Computed values

* ScAl in Pm-3m, cubic, bound B–vacancy pair, with the vacancy on the Sc site,, B with 4 Al and 3 Sc neighbors, incl. vacancy formation, μ_B from α-rhombohedral B, μ_Sc from pure Sc: RPBE on rescaled r2SCAN geometries (remark: not checked against measurements; a site further from the vacancy may bind it more) solution energy without ZPE correction 2.39 eV
* gas-phase Nb(CH3)3F2···Al(CH3)3 adduct formed prior to ligand exchange to Nb(CH3)4F and Al(CH3)2F, multiplicity: singlet: ωB97X-D3(BJ) Al–F separation for the bond created by the reaction 1.97 Å, Al-F Mayer bond order (bond formed by the reaction) 0.30
* thermal ALD of Mo2N on Mo/N-terminated β-Mo2N(001) from Mo(N(CH3)2)4, then NH3, then H2, doses: 10 Pa for 2 s then 100 Pa for 10 s then 100 Pa for 10 s, with 5 s purges: a mean-field microkinetic model on rev-vdW-DF2 (worse than guessing on published processes) (remark: this model missed its lab check; the model lacks some of a nitride's states, so a lack of growth may be false; the model has no sink for the precursor's carbon, so any that stays limits growth; saturation is unsure, as dense layers rebuild the surface; no growth of Mo2N, with solid C favoured; that may be false, as this functional puts deposition too far uphill) net GPC (Mo, 100 °C) 0.0052 atoms/nm², net GPC (N, 100 °C) 0.0052 atoms/nm²
* gaseous P(NEt2)2(OH), name: bis(diethylamino)(hydroxy)phosphine: binary-encounter-Bethe (BEB) theory on G0W0 levels//ωB97X-D3(BJ) (remark: not checked against measurements) electron-impact ionisation rate coefficient for Maxwellian electrons at kT = 2 eV 1.1e-15 m³/s, electron-impact ionisation rate coefficient for Maxwellian electrons at kT = 3 eV 7.8e-15 m³/s, electron-impact ionisation rate coefficient for Maxwellian electrons at kT = 5 eV 4.7e-14 m³/s, electron-impact ionisation rate coefficient for Maxwellian electrons at kT = 10 eV 2.4e-13 m³/s
* SiO2(101) (α-cristobalite, 4.9 single silanols/nm²), band of the Si-O stretch of OH bonded to Hf and Si (one mode per cell) at the reacting site after the step O-HfCl3* + H2S → O-HfCl2(SH)* + HCl (earlier: HfCl4 binds at O-H and loses Cl as HCl), supercell cross-section 1.6 nm²: rev-vdW-DF2 (remark: the product may have lower forms) bond length averaged over the stretching bonds 1.690 Å
* third transition state in the aqueous cleavage of the Si-N bond of Si(NH2)2(OH)-NH2 (a cluster model of silicon nitride) by H3PO4 with H3O⁺, 3 further explicit waters, etchant at 1 mol/L, its parts already together, associative path; at this point: Si-O forms: B3LYP-D4/C-PCM r(Si–N_leaving) 1.886 Å, absolute value of the imaginary frequency 76 cm⁻¹, interatomic distance r(Si-O) for the developing bond 3.033 Å, angle between the incoming and leaving groups at the reaction center 64 degrees
* Si2N2O in Cmc21, orthorhombic, vanadium substitutional on silicon, charge -1, spin 1, about C1 symmetry, nucleus: Si with 1 O at 1.63 Å and 3 N at 1.67 to 1.74 Å, 3.0 Å from the atom with the most spin: DD-PBE0 on HSE06 geometries (remark: the isotropic part lacks core polarization) ²⁹Si Fermi contact term -10.4 MHz, A_dip(²⁹Si) (A∥ = A_iso + 2A_dip) -0.82 MHz
* IrO2 in P42/mnm, tetragonal, silicon substitutional on oxygen: optB86b-vdW on r2SCAN geometries (remark: not checked against measurements) heat of solution of silicon (references: bulk Si, O2) 3.54 eV